| Formula | Symmetry | Case | Functional | Remark | Result |
|---|---|---|---|---|---|
| free-standing (111) slab of monoclinic (P21/c) Hf0.5Zr0.5O2 with 5 cation layers | - | Hf/Zr alternating plane by plane, after adsorption of 2 H2O per side per 49 Å² cell | r²SCAN on r²SCAN+rVV10 geometries | the same calculation in r2SCAN+rVV10 missed its lab check | surface energy (mean of both faces, relative to the crystal and free H2O at 0 K) 0.36 J/m2; ΔE per adsorbed H2O with respect to the clean film (negative when adsorption is favored) -1.607 eV |
| nonpolar o-phase (Pbcn) HfO2 (001) film with 6 layers of metal ions and vacuum on both sides | - | planes indexed using lattice constants 4.9, 5.7, 5.2 Å, after adsorption of 1 H2O on each face of the 28 Å² cell | PBEsol on r²SCAN+rVV10 geometries | the same calculation in r2SCAN+rVV10 missed its lab check | surface energy (mean of both faces, relative to the crystal and free H2O at 0 K) 0.66 J/m2; ΔE per adsorbed H2O with respect to the clean film (negative when adsorption is favored) -1.751 eV |
| unsupported 3-cation-layer ZrO2 (101) slab cleaved from the tetragonal P42/nmc phase | - | planes indexed using lattice constants 3.6, 3.6, 5.2 Å, after adsorption of 4 H2O on each face of the 45 Å² cell | LDA on r²SCAN+rVV10 geometries | the same calculation in r2SCAN+rVV10 missed its lab check | surface energy (mean of both faces, relative to the crystal and free H2O at 0 K) -0.66 J/m2; ΔE per adsorbed H2O with respect to the clean film (negative when adsorption is favored) -1.463 eV |
| TiSi2(110) | #70 | outer planes as cut: Si2/Si2/Ti2/Si2 at depths of 0.0/0.7/1.4/2.1 Å, axes: 4.8 × 8.3 × 8.5 Å | rev-vdW-DF2 | not checked against measurements | surface energy (at mid-range chemical potentials) 1.90 J/m2; surface energy (Si-poor limit) 1.94 J/m2; surface energy (Si-rich limit) 1.87 J/m2 |
| Al | #225 | (11 -1 1) surface plane, stepped surface with (100) terraces, unreconstructed | LDA on rescaled PBEsol geometries | not checked against measurements | surface energy 1.14 J/m2 |
| Ru | P63/mmc | (1 1 -2 14) surface, unreconstructed, vicinal to (0001) | PBEsol | not checked against measurements | surface energy 3.39 J/m2 |
| freestanding (11-20)-oriented α-Al2O3 (corundum structure, R-3c) film 6 cation layers thick | - | planes indexed using lattice constants 4.8, 4.8, 13.0 Å, after adsorption of 2 H2O on each face of the 36 Å² cell | LDA on r²SCAN+rVV10 geometries | the same calculation in r2SCAN+rVV10 missed its lab check | surface energy (mean of both faces, relative to the crystal and free H2O at 0 K) 0.25 J/m2; ΔE per adsorbed H2O with respect to the clean film (negative when adsorption is favored) -2.389 eV |
| a free-standing (101) film of 3 cation layers cut from rutile (P42/mnm) TiO2 | - | bare | one-shot HSE06 on r²SCAN+rVV10 orbitals and geometries | not checked against measurements | surface energy (mean of both faces) 1.27 J/m2 |
| CuAl(310) | #12 | outer planes as cut: Cu/Al/Cu/Cu at depths of 0.0/0.3/0.6/0.8 Å, axes: 12.1 × 4.1 × 6.9 Å | optB88-vdW//rev-vdW-DF2 | not checked against measurements | surface energy (at mid-range chemical potentials) 1.54 J/m2 |
| RhSi(201) | #62 | outer planes as cut: Rh/Rh/Si/Si at depths of 0.0/0.2/0.3/1.2 Å, axes: 5.6 × 3.1 × 6.4 Å | optB88-vdW//rev-vdW-DF2 | not checked against measurements | surface energy (at mid-range chemical potentials) 2.48 J/m2 |
| cubic AlN (100) slab model (rock salt, Fm-3m, 4 cation layers, no substrate) | - | without adsorbed species | r²SCAN+rVV10 | not checked against measurements | surface energy (mean of both faces) 1.81 J/m2; total energy minus that of bulk wurtzite (B4, P63mc) 747.0 meV per cation; energy of the crystal that it was cut from relative to the bulk wurtzite (P63mc) phase 289.1 meV per cation; unsigned vacuum potential jump ΔV_vac between opposite faces 0.00 eV |
| Mo | #229 | (5 5 -2) surface plane, stepped surface with (110) terraces, unreconstructed | RPBE on rescaled PBEsol geometries | not checked against measurements | surface energy 2.83 J/m2 |
| VSi2(0001) | #180 | - | rev-vdW-DF2 | not checked against measurements | surface energy 2.36 J/m2 |
| a free-standing (010) film of 10 cation layers cut from β (C2/m) Ga2O3 | - | indexed on a 12.2 × 3.0 × 5.8 Å cell, with 4 H2O taken up on each face per 69 Å² cell | LDA on r²SCAN+rVV10 geometries | the same calculation in r2SCAN+rVV10 missed its lab check | surface energy (mean of both faces, relative to the crystal and free H2O at 0 K) -0.20 J/m2; ΔE per adsorbed H2O with respect to the clean film (negative when adsorption is favored) -1.958 eV |
| substrate-free SnO2 film (tetragonal rutile, P42/mnm) with (100) orientation and 3 layers of cations | - | without adsorbed species | LDA on r²SCAN+rVV10 geometries | not checked against measurements | surface energy (mean of both faces) 1.53 J/m2; ΔE vs. bulk rutile (P42/mnm) 969.9 meV per cation; unsigned vacuum potential jump ΔV_vac between opposite faces 0.00 eV |
| PtAl2 | Fm-3m | (111) surface, outer planes as cut: Al/Pt/Al/Al at depths of 0.0/0.9/1.7/3.4 Å | rev-vdW-DF2 | not checked against measurements | surface energy 1.31 J/m2 |